| formula | case | theory | remark | result |
|---|---|---|---|---|
| SiHI3* → SiI3* + H* on the Si-terminated (10-11) surface of hexagonal MoSi2 | - | harmonic transition-state theory on rev-vdW-DF2 | this method missed its lab check on barriers; the saddle is mainly another motion than the bond's breaking; further bonds break past the saddle | log10 of the forward rate constant in s⁻¹ (200 °C) 12.2; log10 of the forward rate constant in s⁻¹ (300 °C) 12.3; log10 of the forward rate constant in s⁻¹ (400 °C) 12.4; log10 of the reaction probability per collision from the gas (300 °C) -0.1 |
| SiH2I2* → SiHI2* + H* on the Si-terminated NbSi2(10-12) surface with 7.8 CH3O/nm² preadsorbed | 1.53 nm² cell | harmonic transition-state theory on r²SCAN+rVV10//rev-vdW-DF2 | the same calculation in rev-vdW-DF2 missed its lab check on clean surfaces' barriers; the surface itself rearranges; it may split as it lands; the barrier may be too high, as the path starts above the reactants' lowest state; the layer rearranges into a higher form than its reference, and a lower one may exist; the barrier may be too low, as DFT didn't follow the whole path | log10 of the forward rate constant in s⁻¹ (200 °C) -3.3; log10 of the forward rate constant in s⁻¹ (300 °C) -0.4; log10 of the forward rate constant in s⁻¹ (400 °C) 1.6 |
| the reaction Al(C2H5)3Cl* → Al(C2H5)3* + Cl* on Al-terminated NiAl(100) | - | harmonic transition-state theory on optB88-vdW//rev-vdW-DF2 | the same calculation in rev-vdW-DF2 missed its lab check on barriers | log10 of the forward rate constant in s⁻¹ (200 °C) 6.9; log10 of the forward rate constant in s⁻¹ (300 °C) 8.1; log10 of the forward rate constant in s⁻¹ (400 °C) 8.9; log10 of the backward rate constant in s⁻¹ (300 °C, per site at unit coverages) 7.8 |
| *HCOOH → *COOH + *H on Ru(0001) predosed with fluorine to 11.8 atoms nm⁻² | 1.02 nm² cell | harmonic transition-state theory on rev-vdW-DF2 | this method missed its lab check on clean surfaces' barriers | log10 of the forward rate constant in s⁻¹ (200 °C) -3.1; log10 of the forward rate constant in s⁻¹ (300 °C) -0.4; log10 of the forward rate constant in s⁻¹ (400 °C) 1.4; log10 of the backward rate constant in s⁻¹ (300 °C, per site at unit coverages) 8.2 |
| step Si(CH3)3* → Si(CH3)2* + CH3* on the θ phase of CuAl2, (101) facet, Al/Cu-terminated | - | harmonic transition-state theory on rev-vdW-DF2 | this method missed its lab check on barriers | log10 of the forward rate constant in s⁻¹ (200 °C) 5.4; log10 of the forward rate constant in s⁻¹ (300 °C) 6.7; log10 of the forward rate constant in s⁻¹ (400 °C) 7.6; log10 of the backward rate constant in s⁻¹ (300 °C, per site at unit coverages) 7.9 |
| the reaction Mo(PhMe)2* → Mo(cyclo[C(CH2)CHCHCHCHCH])(PhMe)* + H* on Mo(110) precovered with 9.1 NH per nm² | 1.75 nm² cell | harmonic transition-state theory on optB88-vdW//rev-vdW-DF2 | the same calculation in rev-vdW-DF2 missed its lab check on clean surfaces' barriers; the layer has a lower arrangement that the search missed; the barrier may be too high, as the path starts above the reactants' lowest state; the layer rearranges into a higher form than its reference, and a lower one may exist; may be too fast, as any rise to the separated fragments isn't counted | log10 of the forward rate constant in s⁻¹ (200 °C) 4.6; log10 of the forward rate constant in s⁻¹ (300 °C) 6.1; log10 of the forward rate constant in s⁻¹ (400 °C) 7.2 |
| *Al(CH3)Cl → *AlCl + *CH3 on the Al-terminated (10-11) facet of Ni2Al3 | - | harmonic transition-state theory on r²SCAN+rVV10//rev-vdW-DF2 | the same calculation in rev-vdW-DF2 missed its lab check on barriers; the barrier may be too low, as DFT didn't follow the whole path | log10 of the forward rate constant in s⁻¹ (200 °C) 8.7; log10 of the forward rate constant in s⁻¹ (300 °C) 9.4; log10 of the forward rate constant in s⁻¹ (400 °C) 9.8; log10 of the backward rate constant in s⁻¹ (300 °C, per site at unit coverages) 5.7 |
| reaction Ir(MeCp)(chd)* → Ir(MeCp)* + chd* on Ir(211) precovered with 7.7 NH per nm² | 1.82 nm² cell, chd: 1,3-cyclohexadiene | harmonic transition-state theory on RPBE//rev-vdW-DF2 | an adsorbate's ring lies on the surface, and has nearly left its metal; the barrier may be far too high, as the path may not begin at the reactant's lowest pose; a lower path may have been missed; DFT didn't follow the whole path; may be too fast, as any rise to the separated fragments isn't counted; the reactant is unbound in this method, so this means little | log10 of the forward rate constant in s⁻¹ (200 °C) -4.8; log10 of the forward rate constant in s⁻¹ (300 °C) -1.5; log10 of the forward rate constant in s⁻¹ (400 °C) 0.9 |
| I loss from Ta(NH2)I5* to give Ta(NH2)I4* and I* on the N-terminated (10-11) facet of epsilon-TaN | - | harmonic transition-state theory on optB88-vdW//rev-vdW-DF2 | the same calculation in rev-vdW-DF2 missed its lab check on barriers; no saddle, as the path falls straight to the products | log10 of the forward rate constant in s⁻¹ (200 °C) 12.0; log10 of the forward rate constant in s⁻¹ (300 °C) 12.1; log10 of the forward rate constant in s⁻¹ (400 °C) 12.1; log10 of the backward rate constant in s⁻¹ (300 °C, per site at unit coverages) -18.4 |
| the reaction Ru(acac)* + H* → Ru* + Hacac* on Al/Ru-terminated RuAl(110) | Hacac: acetylacetone (enol), acac: acetylacetonate | harmonic transition-state theory on rev-vdW-DF2 | this method missed its lab check on barriers; the saddle is only one stage's, and another may be higher; a much lower path may exist; DFT didn't follow the whole path | log10 of the forward rate constant in s⁻¹ (200 °C, per site at unit coverages) -8.0; log10 of the forward rate constant in s⁻¹ (300 °C, per site at unit coverages) -4.4; log10 of the forward rate constant in s⁻¹ (400 °C, per site at unit coverages) -1.8; log10 of the backward rate constant in s⁻¹ (300 °C, per site at unit coverages) 3.7 |
| the reaction SiH2I2* → SiH2I* + I* on Si-terminated C54-TiSi2(111) precovered with 5.9 I per nm² | 1.36 nm² cell | harmonic transition-state theory on rev-vdW-DF2 | this method missed its lab check on clean surfaces' barriers; the layer has a lower arrangement that the search missed; the surface itself rearranges | log10 of the forward rate constant in s⁻¹ (200 °C) -1.7; log10 of the forward rate constant in s⁻¹ (300 °C) 0.7; log10 of the forward rate constant in s⁻¹ (400 °C) 2.4; log10 of the reaction probability per collision from the gas (300 °C, if the layer doesn't block it) -12.0 |
| SiHI3* → SiHI2* + I* on the Si-terminated Mo5Si3(110) surface | - | harmonic transition-state theory on rev-vdW-DF2 | this method missed its lab check on barriers; it probably has a faster way to split; DFT didn't follow the whole path | log10 of the forward rate constant in s⁻¹ (200 °C) 10.6; log10 of the forward rate constant in s⁻¹ (300 °C) 11.0; log10 of the forward rate constant in s⁻¹ (400 °C) 11.2; log10 of the backward rate constant in s⁻¹ (300 °C, per site at unit coverages) -9.2; log10 of the reaction probability per collision from the gas (300 °C) 0.0 |
| Si3H8* → SiH3SiHSiH3* + H* on δ-Ni2Si(100) (b < a < c), Ni-terminated, 5.7 Cl nm⁻² precoverage | 1.05 nm² cell | harmonic transition-state theory on rev-vdW-DF2 | this method missed its lab check on clean surfaces' barriers; an adsorbed state may be short-lived; it may split as it lands | log10 of the forward rate constant in s⁻¹ (200 °C) 10.2; log10 of the forward rate constant in s⁻¹ (300 °C) 10.6; log10 of the forward rate constant in s⁻¹ (400 °C) 10.9 |
| O* + HF* → F* + OH* on Rh(100) | - | harmonic transition-state theory on RPBE//rev-vdW-DF2 | a lower minimum lies just before the saddle; the saddle is mainly another motion than the bond's breaking | log10 of the forward rate constant in s⁻¹ (200 °C, per site at unit coverages) 10.6; log10 of the forward rate constant in s⁻¹ (300 °C, per site at unit coverages) 10.6; log10 of the forward rate constant in s⁻¹ (400 °C, per site at unit coverages) 10.7 |
| SiCl2SiCl3(a) → SiCl3(a) + SiCl2(a), Ti5Si3(0001), Si/Ti termination | - | harmonic transition-state theory on rev-vdW-DF2 | this method missed its lab check on barriers; the program warned about an electronic state | log10 of the forward rate constant in s⁻¹ (200 °C) 8.8; log10 of the forward rate constant in s⁻¹ (300 °C) 9.5; log10 of the forward rate constant in s⁻¹ (400 °C) 9.9; log10 of the backward rate constant in s⁻¹ (300 °C, per site at unit coverages) -8.8 |
| the reaction SiFCH3* → SiCH3* + F* on Si-terminated HfSi(210) (axes b < c < a) | - | harmonic transition-state theory on r²SCAN+rVV10//rev-vdW-DF2 | the same calculation in rev-vdW-DF2 missed its lab check on barriers | log10 of the forward rate constant in s⁻¹ (200 °C) 11.1; log10 of the forward rate constant in s⁻¹ (300 °C) 11.4; log10 of the forward rate constant in s⁻¹ (400 °C) 11.6; log10 of the backward rate constant in s⁻¹ (300 °C, per site at unit coverages) 11.4 |
| Si2H6* → SiH3SiH2* + H* on the Si-terminated Mo3Si(110) surface with 3.7 N(CH3)2/nm² preadsorbed | 1.35 nm² cell | harmonic transition-state theory on optB88-vdW//rev-vdW-DF2 | the same calculation in rev-vdW-DF2 missed its lab check on clean surfaces' barriers; the layer rearranges into a higher form than its reference, and a lower one may exist; an adsorbate has partly split; an adsorbed state may be short-lived; the saddle has no imaginary mode on a rigid slab; the search may have missed a lower arrangement of the layer | log10 of the forward rate constant in s⁻¹ (200 °C) 10.4; log10 of the forward rate constant in s⁻¹ (300 °C) 10.9; log10 of the forward rate constant in s⁻¹ (400 °C) 11.1 |
| decomposition of surface-bound CH3CHI to surface-bound CH2CHI and hydrogen adatom on Cu(111) | - | harmonic transition-state theory on optB88-vdW//rev-vdW-DF2 | the same calculation in rev-vdW-DF2 missed its lab check on barriers; only an estimate, as no saddle converged; further bonds break past the saddle | log10 of the forward rate constant in s⁻¹ (200 °C) -1.3; log10 of the forward rate constant in s⁻¹ (300 °C) 1.2; log10 of the forward rate constant in s⁻¹ (400 °C) 2.9; log10 of the backward rate constant in s⁻¹ (300 °C, per site at unit coverages) 5.0 |
| decomposition of surface-bound CH3C(CH)(CH2)NH2 to surface-bound CH3C(C)(CH2)NH2 and hydrogen adatom on Pt(111) | - | harmonic transition-state theory on rev-vdW-DF2 | this method missed its lab check on barriers | log10 of the forward rate constant in s⁻¹ (200 °C) 7.2; log10 of the forward rate constant in s⁻¹ (300 °C) 8.3; log10 of the forward rate constant in s⁻¹ (400 °C) 9.1; log10 of the backward rate constant in s⁻¹ (300 °C, per site at unit coverages) 6.8 |
| SiH3CH3* → SiH2CH3* + H* on O-precovered, Si-terminated tetragonal WSi2(112) (12.9 O/nm²) | 1.24 nm² cell | harmonic transition-state theory on optB88-vdW//rev-vdW-DF2 | the same calculation in rev-vdW-DF2 missed its lab check on clean surfaces' barriers; the surface itself rearranges; may include a further rebuilding of the surface | log10 of the forward rate constant in s⁻¹ (200 °C) 0.0; log10 of the forward rate constant in s⁻¹ (300 °C) 2.1; log10 of the forward rate constant in s⁻¹ (400 °C) 3.6; log10 of the backward rate constant in s⁻¹ (300 °C, per site at unit coverages) 1.8; log10 of the reaction probability per collision from the gas (300 °C, if the layer doesn't block it) -8.0 |
| surface reaction TiI4* + H* ⟶ TiI3* + HI* over Al-terminated Al3Ti(110) with 17.1 nm⁻² of preadsorbed H | 1.4 nm² cell | harmonic transition-state theory on optB88-vdW//rev-vdW-DF2 | the same calculation in rev-vdW-DF2 missed its lab check on clean surfaces' barriers; the surface itself rearranges; the layer rearranges into a higher form than its reference, and a lower one may exist; an adsorbed state may be short-lived; it may split as it lands; close to its periodic image, so may depend on the cell's size; the search may have missed a lower arrangement of the layer; may be too fast, as any rise to the separated fragments isn't counted | log10 of the forward rate constant in s⁻¹ (200 °C, per site at unit coverages) -1.5; log10 of the forward rate constant in s⁻¹ (300 °C, per site at unit coverages) 1.1; log10 of the forward rate constant in s⁻¹ (400 °C, per site at unit coverages) 2.9 |
| decomposition of SiH4* to SiH3* + H* over silicon-terminated TaSi2(10-12) with preadsorbed iodine (6.5 atoms/nm²) | 1.53 nm² cell | harmonic transition-state theory on optB88-vdW//rev-vdW-DF2 | the same calculation in rev-vdW-DF2 missed its lab check on clean surfaces' barriers; the surface itself rearranges; an adsorbed state may be short-lived; the barrier may be far too high, as the path may not begin at the reactant's lowest pose; the layer rearranges into a higher form than its reference, and a lower one may exist; the search may have missed a lower arrangement of the layer; getting through the layer probably has a higher barrier | log10 of the forward rate constant in s⁻¹ (200 °C) -2.3; log10 of the forward rate constant in s⁻¹ (300 °C) -0.2; log10 of the forward rate constant in s⁻¹ (400 °C) 1.3 |
| Al(C2H5)2Br* → Al(C2H5)Br* + C2H5* on aluminum-terminated D0₂₃-phase ZrAl3(110) | - | harmonic transition-state theory on rev-vdW-DF2 | this method missed its lab check on barriers; no saddle, as the path falls straight to the products | log10 of the forward rate constant in s⁻¹ (200 °C) 11.9; log10 of the forward rate constant in s⁻¹ (300 °C) 11.9; log10 of the forward rate constant in s⁻¹ (400 °C) 12.0; log10 of the backward rate constant in s⁻¹ (300 °C, per site at unit coverages) 10.4; log10 of the reaction probability per collision from the gas (300 °C) 0.0 |
| decomposition of Ta(CH3)3Cl2* to Ta(CH3)3Cl* + Cl* over aluminum-terminated Al3Ta(110) with preadsorbed hydrogen (17.2 atoms/nm²) | 1.4 nm² cell | harmonic transition-state theory on r²SCAN+rVV10//rev-vdW-DF2 | the same calculation in rev-vdW-DF2 missed its lab check on clean surfaces' barriers; the surface itself rearranges; the layer rearranges into a higher form than its reference, and a lower one may exist; the barrier may be too high, as the path starts above the reactants' lowest state; the search may have missed a lower arrangement of the layer; may include a further rebuilding of the surface; may be too fast, as any rise to the separated fragments isn't counted | log10 of the forward rate constant in s⁻¹ (200 °C) 2.4; log10 of the forward rate constant in s⁻¹ (300 °C) 4.3; log10 of the forward rate constant in s⁻¹ (400 °C) 5.6 |
| reaction Sc(Me-amd)Cp2* + H* → ScCp2* + HMe-amd* on Al/Sc-terminated Al3Sc(111) precovered with 6.9 H per nm² | 2.03 nm² cell, HMe-amd: N,N'-dimethylacetamidine, Me-amd: N,N'-dimethylacetamidinate | harmonic transition-state theory on RPBE//rev-vdW-DF2 | the layer rearranges into a higher form than its reference, and a lower one may exist; the search may have missed a lower arrangement of the layer; only an estimate, as no saddle converged; may be too fast, as any rise to the separated fragments isn't counted | log10 of the forward rate constant in s⁻¹ (200 °C, per site at unit coverages) -15.6; log10 of the forward rate constant in s⁻¹ (300 °C, per site at unit coverages) -10.9; log10 of the forward rate constant in s⁻¹ (400 °C, per site at unit coverages) -7.5 |
| the reaction Co(tmeda)Cl2* → Co(CH3N(CH3)CH2CHN(CH3)CH3)Cl2* + H* on Si-terminated CoSi2(111) precovered with 8.1 Cl per nm² | 1.49 nm² cell, tmeda: tetramethylethylenediamine | harmonic transition-state theory on RPBE//rev-vdW-DF2 | the surface itself rearranges; the barrier may be far too high, as the path may not begin at the reactant's lowest pose; may be too fast, as any rise to the separated fragments isn't counted | log10 of the forward rate constant in s⁻¹ (200 °C) -21.2; log10 of the forward rate constant in s⁻¹ (300 °C) -15.2; log10 of the forward rate constant in s⁻¹ (400 °C) -11.0 |
| reaction SiH3CH3* → CH3* + SiH3* on Si-terminated IrSi(011) (axes b < a < c) precovered with 2.5 CH2CHCH2 per nm² | 1.57 nm² cell | harmonic transition-state theory on rev-vdW-DF2 | this method missed its lab check on clean surfaces' barriers | log10 of the forward rate constant in s⁻¹ (200 °C) -8.7; log10 of the forward rate constant in s⁻¹ (300 °C) -5.1; log10 of the forward rate constant in s⁻¹ (400 °C) -2.7; log10 of the reaction probability per collision from the gas (300 °C, if the layer doesn't block it) -18.0 |
| the reaction Al(C2H5)2(EtCp)* → Al(C2H5)2* + (EtCp)* on Al/Co-terminated CoAl(110) | - | harmonic transition-state theory on RPBE//rev-vdW-DF2 | an adsorbate's ring lies on the surface, and has nearly left its metal; may include the slab's own magnetism | log10 of the forward rate constant in s⁻¹ (200 °C) 12.7; log10 of the forward rate constant in s⁻¹ (300 °C) 13.0; log10 of the forward rate constant in s⁻¹ (400 °C) 13.1 |
| the reaction HCl* → Cl* + H* on Si-terminated NiSi2(111) precovered with 10.4 Si per nm² | 1.15 nm² cell | harmonic transition-state theory on r²SCAN+rVV10//rev-vdW-DF2 | the same calculation in rev-vdW-DF2 missed its lab check on clean surfaces' barriers | log10 of the forward rate constant in s⁻¹ (200 °C) 12.2; log10 of the forward rate constant in s⁻¹ (300 °C) 12.3; log10 of the forward rate constant in s⁻¹ (400 °C) 12.3; log10 of the backward rate constant in s⁻¹ (300 °C, per site at unit coverages) -2.9; log10 of the reaction probability per collision from the gas (300 °C) 0.0 |
| SiHCl3* → SiCl3* + H* reaction on dmap-precovered (1.9 dmap/nm²) NiSi(111) with Ni/Si termination | 1.54 nm² cell, dmap: 1-dimethylamino-2-propoxide | harmonic transition-state theory on RPBE//rev-vdW-DF2 | the layer has a lower arrangement that the search missed; the barrier may be too low, as DFT didn't follow the whole path; may be too fast, as any rise to the separated fragments isn't counted; the reactant is unbound in this method, so this means little | log10 of the forward rate constant in s⁻¹ (200 °C) 2.4; log10 of the forward rate constant in s⁻¹ (300 °C) 4.2; log10 of the forward rate constant in s⁻¹ (400 °C) 5.5 |
| HfH(NH2)(ads) → Hf(NH2)(ads) + H(ads) on HfN(100) with mixed Hf/N termination | - | harmonic transition-state theory on optB88-vdW//rev-vdW-DF2 | the same calculation in rev-vdW-DF2 missed its lab check on barriers | log10 of the forward rate constant in s⁻¹ (200 °C) 0.1; log10 of the forward rate constant in s⁻¹ (300 °C) 2.4; log10 of the forward rate constant in s⁻¹ (400 °C) 4.0; log10 of the backward rate constant in s⁻¹ (300 °C, per site at unit coverages) 10.1 |
| elementary step Al(C2H5)2(Cp)* -> Al(C2H5)2* + (Cp)* on the Al/Rh-terminated RhAl(110) slab | - | harmonic transition-state theory on r²SCAN+rVV10//rev-vdW-DF2 | the same calculation in rev-vdW-DF2 missed its lab check on barriers; an adsorbate's ring lies on the surface, and has nearly left its metal | log10 of the forward rate constant in s⁻¹ (200 °C) 6.8; log10 of the forward rate constant in s⁻¹ (300 °C) 8.1; log10 of the forward rate constant in s⁻¹ (400 °C) 9.1 |